Simulation summary

Within DD-RSH-CAM with spin-orbit coupling, strontium indium sulfide (SrIn₂S₄) (Fddd) is found to have a theoretical lowest direct band-to-band transition energy minus band gap in DD-RSH-CAM of 0.02 eV.
The (10-1) surface of Ca3(AsO4)2 (C2/c) was studied in r²SCAN, where its γ_surf equals 0.8 J m-2.
Within r2SCAN+rVV10, the (331) surface of MgZn3S4 (P-43m) (remark: may be polar) is found to have a γ_surf of 0.9 J m-2.
The (110) surface of Na7O2(PO4) (P213) was studied in PBEsol, where its ionization energy equals 2.8 eV.
Co₄Si (P-1) was studied in r²SCAN, where its ΔEf equals -0.1 eV/atom.
The (10-10) surface of Cs3Al2H3F6 (P63/m) was studied in r2SCAN+rVV10, where its depth of the valence band maximum below the vacuum level in semilocal DFT equals 4.80 eV and its semilocal EA equals 0.49 eV.
Within r2SCAN+rVV10, CdBeSe₂ (I-42d) is found to have a volume per atom of 22 A^3/atom.
TmRhGa (Pnma) was studied in r²SCAN, where its K0 equals 126 GPa.
SrZnAsF (P4/nmm) was studied in r²SCAN, where its crystal density equals 5.35 g cm⁻³, its signed distance to the hull of all other phases (positive above) equals -17 meV/atom and its energy of cohesion equals 3.86 eV/atom.
Within r²SCAN, CsRh₄Al₂Si₂ (P4/mmm) is found to have a crystal density of 6.26 g cm⁻³, a signed distance to the hull of all other phases (positive above) of 174 meV/atom, an energy of cohesion of 5.05 eV/atom and a DOS at the Fermi level of 0.35 per eV per atom.
Within r2SCAN+D4, LiGeSeS (P1) is found to have a K0 of 25 GPa.
The (01-12) surface plane of Li₃Ga₂N₃ (P3m1) was studied in r²SCAN, where its γ_surf equals 1.1 J m-2.